Simulation summary

At the DFT (r2SCAN) level, the (201) surface of Nb3B2 (P4/mbm) shows a surface energy of 2.95 J m-2.
At the DFT (r2SCAN) level, Zr3NiAs2 (Pnma) shows an enthalpy of formation of -1.05 eV atom⁻¹.
At the r2SCAN+rVV10 level, Nb3CoSe8 (P2/m, #10) shows an enthalpy of formation of -0.76 eV atom⁻¹.
According to r2SCAN+rVV10, CuLaBaTe3(101) surface (Pnma, #62) has a valence band maximum below the vacuum level of 4.81 eV.
At the hybrid DFT (HSE06) level, inverse spinel diiron nickel tetraoxide (Imma, #74) shows an enthalpy of formation of -1.72 eV atom⁻¹. As measured, NiFe2O4 (Fd-3m) has a formation enthalpy of -1084 kJ/mol (298 K).
According to hybrid DFT (HSE06), K2AuBi (Cmcm) has a calculated band-gap energy of 1.45 eV.
At the r2SCAN+DMFT at 600 K with a fixed double counting level, Al4Ru3Mn2 (P-3m1, #164) (double counting: fixed, kelvin: 600) shows a percentage of magnetic-ion-derived states at the poorer edge of the DMFT gap Eg, reported as 0 if Eg is zero or set by a wide band of 0.00 %.
At the G0W0 with the Bethe-Salpeter equation (from r2SCAN) level, selenious anhydride (SeO2) (P42/mbc, #135) shows a G0W0-BSE energy of the first direct exciton of 5.08 eV and a calculated excitonic binding energy entering the optical bandgap of 1.02 eV.
According to the study of a defect (r2SCAN, against HSE06's band edges), a vanadium dopant on an Y site in Al3YN4 (Cm, #8) has a defect formation energy E_f (EF at midgap, most favorable chemical potentials) of -1.50 eV.
According to DFT (r2SCAN), BaLi2Te2 (P-3m1, #164) has a total magnetic moment per atom of 0.00 μB per atom.
At the DFT (r2SCAN) level, Cu2TmGe2 (I4/mmm, #139) (remark: 4f moments left out) shows a total magnetic moment per atom of 0.00 μB per atom.
At the r2SCAN+rVV10 level, CdMg3Se4 (Pmn21, #31) shows a G-modulus of 16 GPa and a Young's modulus of 43 GPa.